crystal & symmetry & case & method & remark & result & observed \\
\hline
RhNi4 & I4/m & (101) surface, 9.0 Å film & PBEsol & - & magnetic moment per atom 0.74 Bohr magnetons per atom & - \\
BiNO4 & Aem2 & sheet, 1 layer & r²SCAN+D3(BJ)-ATM & - & E_vac − E_CBM 5.11 eV & - \\
Th2S3-type Ti2O3 & - & - & r²SCAN & - & computed maximum bandgap in the neighbourhood of the Fermi energy 1.513 eV; computed highest occupied to lowest unoccupied eigenvalue gap 0.360 eV & Ti2O3 (R-3c): band gap = 0.1 eV \\
stannite Cu2HgGeS4 & No. 121 & gold at the mercury position, 1 out of 4 & N12 & - & computed maximum bandgap in the neighbourhood of the Fermi energy 0.445 eV; computed highest occupied to lowest unoccupied eigenvalue gap 0.000 eV & undoped Cu2HgGeS4 (high-temperature orthorhombic, Pmn21): band gap = 1.6 eV \\
monoclinic Pt4CuAl3 & No. 12 & - & PBEsol & - & electronic DOS in a window of about ±0.4 eV centered on the Fermi energy 0.230 states/eV per atom & - \\
tetragonal BaAlGeF & No. 129 & neutral interstitial copper, supercell size: 32 atoms & r²SCANh & doubtful & net magnetic moment of the simulation cell (spin only) 0.250 μ_B; max. atomic spin moment m_s 0.028 μ_B & - \\
tetragonal V7Pt & No. 139 & - & MACE-MPA-0 (machine-learned potential) & - & lowest q = 0 optical phonon frequency ν_opt (minus sign if imaginary) 123.5 cm^-1 & - \\
orthorhombic Li2SrPH & No. 63 & - & WC & - & polycrystalline shear modulus in the Voigt-Reuss-Hill approximation 33.49 GPa; VRH Young's modulus 79.73 GPa; polycrystalline Poisson's ratio ν (Hill average) 0.190; longitudinal wave speed c_L in a polycrystal 5.619 km s⁻¹; v_t (polycrystal) 3.475 km s⁻¹; elastic Debye temperature θ_D 453.0 K & - \\
orthorhombic CN & No. 58 & selenium at the nitrogen position, 1 out of 32 & MN15-L & - & computed maximum bandgap in the neighbourhood of the Fermi energy 1.725 eV; computed highest occupied to lowest unoccupied eigenvalue gap 1.725 eV & - \\
Ag6Sn5 & C2/m & neutral Sn vacancy (4-fold site), 33-atom cell, Ag-rich & r²SCAN+SOC & doubtful: it includes the strain energy of another functional's geometry & E_f 0.49 eV & - \\
Sc5Se4S & Immm & neutral Sc vacancy (site 3 of 3), 30-atom cell & LDA & - & electronic DOS in a window of about ±0.4 eV centered on the Fermi energy 0.583 states/eV per atom & - \\
orthorhombic La3Al3Ga & No. 44 & - & SG4 & - & mean atomic volume 26.4 Å³ per atom & - \\